Calculated properties

K2CdPbO4 (space group P2/m, no. 10), neutral potassium vacancy (VK) (site 1 of 2), 32-site supercell, all Δμ = 0 relative to the elemental phases by SevenNet-0 (machine-learned potential) => defect formation energy 2.54 eV
Ti2Ni9Sb (space group P4/mmm), neutral B interstitial, 48-atom cell, from the pure elements by DFT (PBEsol) => defect formation energy 0.17 eV
ScBiSb2Te6 (space group Cm, no. 8), neutral antimony vacancy (VSb) (site 2 of 2), 30-site supercell, all Δμ = 0 relative to the elemental phases by PET-OMat-S+D3(BJ) (machine-learned potential) => defect formation energy 1.43 eV
Ca3MgPd8 (space group Cm, no. 8), neutral palladium vacancy (VPd) (site 4 of 4), 36-site supercell, all Δμ = 0 relative to the elemental phases by DFT (r2SCAN) => defect formation energy 1.74 eV
Sc6PtTe2 (space group P31m), neutral Te vacancy, 27-atom cell, from the pure elements by DFT (PBEsol) => defect formation energy 4.23 eV
HfPd9Bi2 (space group P4/mmm), neutral Pd vacancy (site 2 of 4), 24-atom cell, from the pure elements by optPBE-vdW (remark: doubtful: it includes the strain energy of another functional's geometry) => defect formation energy 0.34 eV
Ta4MoSe10 (space group Cm, no. 8), neutral selenium vacancy (VSe) (site 1 of 10), 45-site supercell, all Δμ = 0 relative to the elemental phases by HSE06+D3(BJ) (remark: doubtful: it includes the strain energy of another functional's geometry) => defect formation energy 3.11 eV
Ti3HfCN3 (space group Pm-3m, no. 221), neutral nitrogen self-interstitial (N_i), 32-site supercell, all Δμ = 0 relative to the elemental phases by DFT (r2SCAN) => defect formation energy 2.88 eV
Hf3ZrS5Te3 (space group Pm), neutral Te vacancy (next to 1 Hf and 2 Zr), 24-atom cell, from the pure elements by rVV10 (remark: doubtful) => defect formation energy 2.59 eV
HfSn3S4Se4 (space group P3m1), neutral Sn vacancy (site 1 of 3), 36-atom cell, from the pure elements by r2SCAN+D3(BJ) => defect formation energy 2.21 eV
GaAl6As6Sb (space group R3m, no. 160), neutral arsenic vacancy (VAs) (site 1 of 6), 42-site supercell, all Δμ = 0 relative to the elemental phases by DFT (PBEsol) (remark: doubtful) => defect formation energy 2.89 eV
Fe3Pt2Ni3 (space group Pmmm, no. 47), neutral iron on the platinum site (FePt), 32-site supercell, all Δμ = 0 relative to the elemental phases by DFT (r2SCAN) => defect formation energy 1.01 eV
Sn2WMo2S10 (space group P1, no. 1), neutral tungsten on the molybdenum site (WMo), 30-site supercell, all Δμ = 0 relative to the elemental phases by rVV10 => defect formation energy 0.16 eV
KSe (space group P-62m, no. 189), neutral potassium self-interstitial (K_i), K-rich environment, 36 atoms per supercell by hybrid DFT (HSE06) (remark: doubtful: it includes the strain energy of another functional's geometry) => defect formation energy 0.04 eV
CdHgZn6Se8 (space group P-42m), neutral Cd interstitial, 32-atom cell, from the pure elements by PET-OMAD-S (machine-learned potential) => defect formation energy 1.93 eV
Sc3Ag4Ge2 (space group P31m, no. 157), neutral nitrogen interstitial (N_i), 27-site supercell, all Δμ = 0 relative to the elemental phases by PET-MAD-S 1.6 (machine-learned potential) => defect formation energy -0.36 eV
Ba2Ag3In4Ga (space group P-4m2, no. 115), neutral barium vacancy (VBa), 30-site supercell, all Δμ = 0 relative to the elemental phases by N12 (remark: doubtful: it includes the strain energy of another functional's geometry) => defect formation energy 3.05 eV
TaW2Mo5 (space group I4/mmm, no. 139), neutral tungsten vacancy (VW), 32-site supercell, all Δμ = 0 relative to the elemental phases by DFT (PBEsol) => defect formation energy 3.98 eV
ordered PtS0.5Te1.5, neutral platinum vacancy (VPt) (next to 1 S and 5 Te) in a sheet, 36-site supercell, all Δμ = 0 relative to the elemental phases by WC (remark: doubtful: it includes the strain energy of another functional's geometry) => defect formation energy 2.51 eV
Sc3ZnO (space group Pm-3m, no. 221), neutral scandium vacancy (VSc), 40-site supercell, all Δμ = 0 relative to the elemental phases by DFT (LDA) => defect formation energy 2.19 eV
FeCoNi4 (space group Pmm2), neutral Co vacancy, 36-atom cell, from the pure elements by DFT (PBEsol) => defect formation energy 1.76 eV
ordered LiBa0.5Ca0.5P (space group P-3m1, no. 164), neutral phosphorus vacancy (VP), 54-site supercell, all Δμ = 0 relative to the elemental phases by DFT (PBEsol) => defect formation energy 3.61 eV
CdGa5Al5O16 (space group Cm, no. 8), neutral gallium vacancy (VGa) (site 1 of 4), 27-site supercell, all Δμ = 0 relative to the elemental phases by DFT (r2SCAN) => defect formation energy 9.19 eV
Ta2MoGe2Si4 (space group C2), neutral Si vacancy (next to 2 Ge, 3 Mo, 3 Si and 2 Ta), 27-atom cell, from the pure elements by DFT (PBEsol) => defect formation energy 1.75 eV
ScAsS (space group P4/nmm, no. 129), neutral sulfur on the arsenic site (SAs), 48-site supercell, all Δμ = 0 relative to the elemental phases by DFT (r2SCAN) (remark: doubtful) => defect formation energy 0.04 eV
BaLaPt8B2 (space group P6/mmm, no. 191), neutral platinum vacancy (VPt) (6-fold site), 36-site supercell, all Δμ = 0 relative to the elemental phases by DFT (PBEsol) => defect formation energy 0.62 eV
MgPtAs (space group F-43m, no. 216), neutral arsenic on the platinum site (AsPt), 48-site supercell, all Δμ = 0 relative to the elemental phases by mBEEF (remark: doubtful: it includes the strain energy of another functional's geometry) => defect formation energy 1.16 eV
SrPtGa6 (space group P4/mmm), neutral Pt vacancy, 32-atom cell, from the pure elements by DFT (r2SCAN) => defect formation energy 2.93 eV
Ag2SnSbTe4 (space group P2/m, no. 10), neutral silver on the antimony site (AgSb), 32-site supercell, all Δμ = 0 relative to the elemental phases by PET-MAD-S 1.6 (machine-learned potential) => defect formation energy 0.38 eV
Zr4BN3 (space group Pm-3m), neutral B vacancy, 32-atom cell, from the pure elements by PET-OMat-S (machine-learned potential) => defect formation energy 0.80 eV
CeCr2CSi2 (space group P4/mmm, no. 123), neutral chromium vacancy (VCr), 24-site supercell, all Δμ = 0 relative to the elemental phases by DFT (LDA) (remark: doubtful: it includes the strain energy of another functional's geometry) => defect formation energy 2.68 eV
Cu2InSe2S (space group Cc, no. 9), neutral sulfur on the selenium site (SSe) (next to 2 Cu and 2 In), 36-site supercell, all Δμ = 0 relative to the elemental phases by hybrid DFT (HSE06) (remark: doubtful: it includes the strain energy of another functional's geometry) => defect formation energy -0.08 eV